Y3Pd2Ag (P4/mmm, tetragonal)
functional: r²SCAN
absorption of a small sphere in water (400 to 700 nm): 34 μm²/μm³
absorption of a small sphere in water (700 to 1350 nm): 7.8 μm²/μm³

CsAlH5As3O12 (Cc, monoclinic)
functional: r²SCAN
bulk over shear modulus: 1.71
longitudinal sound speed: 4.41 km/s
transverse sound speed: 2.53 km/s
mean sound speed: 2.81 km/s
Debye temperature: 368 K
minimum lattice thermal conductivity: 1.0 W/(m K)

Cs3BaMg2H9 (P-3m1)
functional: HSE
calculated least direct gap: 3.55 eV
calculated band gap with spin-orbit coupling: 3.56 eV

La2Pd2O5 (P42/m, tetragonal)
functional: r²SCAN
bulk over shear modulus: 2.53
longitudinal sound speed: 5.42 km/s
transverse sound speed: 2.76 km/s
mean sound speed: 3.09 km/s
Debye temperature: 381 K
minimum lattice thermal conductivity: 1.0 W/(m K)

Ce2PdGa10 (I4/mmm, tetragonal)
functional: r²SCAN
energy of formation: -0.55 eV/atom

MnSc2UO8 (Cmmm)
functional: r²SCAN+U
electron density of states mass: 2.1 m_e
effective density of conduction states at 300 K: 7.7e+19 per cm³
distance to the next conduction band of its spin: 0.12 eV
hole mass: 2.5 m_e
hole density of states mass: 2.5 m_e
effective density of valence states at 300 K: 9.9e+19 per cm³

Mn3Al2Ge (Cmmm)
functional: r²SCAN
shear modulus: 78.3 GPa
Young's modulus: 188 GPa
Poisson ratio: 0.20
density: 5.81 g/cm³
hydrostatic bulk modulus: 103 GPa
universal anisotropy index: 0.28

TaRhPd (Cmcm, orthorhombic)
functional: r²SCAN
bulk modulus: 241 GPa

Tl2Al2Sb2O7 (P-3m1)
functional: r²SCAN
distance to the next valence band: 0.00 eV

roubaultite (Cu2U3O8(CO3)2(OH)2·4H2O)
functional: r²SCAN+U+rVV10
other spins edge below the valence band top: 0.11 eV
other spins edge above the conduction band bottom: 0.00 eV

PtCu2Ga2 (C2/m, monoclinic)
functional: r²SCAN
interband ε2 (0.5 eV): 59
interband ε2 (0.75 eV): 37
interband ε2 (1 eV): 33
interband ε2 (1.25 eV): 28
interband ε2 (1.5 eV): 23
interband ε2 (2 eV): 16

Ti4In2CN (P-3m1, trigonal)
functional: r²SCAN
volume: 14.7 Å³/atom